First-principles data

| formula | case | theory | remark | result |
|---|---|---|---|---|
| initially bare α-quartz SiO2(0001), closed by siloxane bridges, after replacing 4.9 O per nm² by S | 1.44 nm² surface cell | r2SCAN+rVV10 | from a provisional projection | mean Si–O back-bond ICOHP on the unmodified surface (bonds that stay intact, surface Si later lifted and bonded to 2 added S) -9.14 eV; ⟨ICOHP⟩ of intact Si–O back bonds after modification (lifted surface Si carrying 2 added S) -8.16 eV |
| initially bare amorphous InGaZnO4, after adsorbing 12.0 HBr per nm² | 1.16 nm² cell | r2SCAN+rVV10 | a rebuilt layer, which a real surface needn't reach; from a provisional projection; one patch of a glass that a learned potential made | mean In–O back-bond ICOHP on the unmodified surface (bonds that stay intact, surface In later lifted and bonded to 3 added Br) -2.35 eV; ⟨ICOHP⟩ of intact In–O back bonds after modification (lifted surface In carrying 3 added Br) -2.62 eV |
| tetragonal SrTiO3(001) in a reconstructed, hydroxylated SrO-terminated form with OH shared between two Sr and lattice OH, after Br substitution of 6.6 OH nm⁻² | 1.21 nm² surface cell | r2SCAN+rVV10 | a rebuilt layer, which a real surface needn't reach; from a provisional projection | back-bond strength as mean ICOHP before modification, Sr–O bonds that stay intact at surface Sr bonding to 3 added Br -0.69 eV; bond-averaged ICOHP for intact back bonds from surface Sr with 3 added Br to neighboring O, after modification -0.72 eV |
| HF-adsorbed hydroxylated hexagonal La2O3(0001) (5.0 HF nm⁻², rearranged OH termination) | 1.20 nm² surface cell | r2SCAN+rVV10 | a rebuilt layer, which a real surface needn't reach; from a provisional projection | back-bond strength as mean ICOHP before modification, La–O bonds that stay intact at surface La bonding to 1 added H -3.32 eV; bond-averaged ICOHP for intact back bonds from surface La with 1 added H to neighboring O, after modification -3.00 eV |
| HF-covered rutile SnO2(110) (3.1 HF/nm², initially bare) | 1.29 nm² surface cell | r2SCAN+rVV10 | from a provisional projection; sensitive to the slab's thickness | back-bond strength as mean ICOHP before modification, Sn–O bonds that stay intact at surface Sn bonding to 1 added F -5.00 eV; bond-averaged ICOHP for intact back bonds from surface Sn with 1 added F to neighboring O, after modification -4.54 eV |